First-principles data

- the reaction Ti(CH3NCH2)(N(CH3)2)3* → Ti(N(CH3)2)3* + CH3NCH2* on Al-terminated γ-TiAl(110): harmonic transition-state theory on RPBE//rev-vdW-DF2 (remark: may include the slab's own magnetism; a lower path, on which other bonds change too, may exist) log10(k$_1$/s⁻¹), forward step, T = 200 °C 9.7, log10(k$_1$/s⁻¹), forward step, T = 300 °C 10.4, log10(k$_1$/s⁻¹), forward step, T = 400 °C 10.9, log10 of the reverse reaction rate per site in s⁻¹ at unit coverages and 300 °C 0.3